DFT results

Calculations on YAu4 (C2/m) with PET-OMAD-S (machine-learned potential) yield an atomic volume of 18.4 A^3/atom. With DFT-PBEsol, we obtain for KNaPtAs2 (Cmcm) an atomic volume of 23.9 A^3/atom. Calculations on NbMo5 (C2/m) with r2SCAN+SOC yield an atomic volume of 16.0 A^3/atom. With DFT-HSE06, we obtain for Al2SnTe (I-42d) an atomic volume of 30.3 A^3/atom.